Computed values

Measurements on AlN (P63mc) find a C44 of 124 GPa (wurtzite), a Poisson's ratio of 0.25 (hexagonal, ceramic), a longitudinal speed of sound of 10.72 km/s (typical polycrystalline ceramic, density 3.23 g/cm3), a transverse speed of sound of 6.27 km/s (ceramic, density 3.23 g/cm3) and a Debye temperature of 950 K (wurtzite, 0 K, calorimetric). Within PET-OMAD-S (machine-learned potential), wurtzite AlN is found to have an elastic constant C44 of 104.2 GPa, a Poisson's ratio (Hill average) of 0.248, a longitudinal speed of sound in a polycrystal of 10.36 km/s, a transverse speed of sound in a polycrystal of 6.001 km/s and an elastic Debye temperature of 906.5 K.
α-quartz SiO2 (sheared by +2.25% between the [1-100] and [0001] axes) was studied in PET-OMAD-S (machine-learned potential), where its lowest optical phonon at the zone centre (negative if imaginary) equals 120.5 cm⁻¹.
Within HISS, K2CrH5 in P4/mmm (remark: not the ground state) is found to have a computed band gap of 4.2 eV.
InAl3PSb3 in R3m was studied in PET-MAD-S 1.6 (machine-learned potential), where its shear modulus (Hill average) equals 26.80 GPa, its Young's modulus (Hill average) equals 68.85 GPa, its elastic constant C11 equals 94.95 GPa, its elastic constant C12 equals 35.19 GPa, its elastic constant C13 equals 29.04 GPa and its elastic constant C33 equals 103.3 GPa.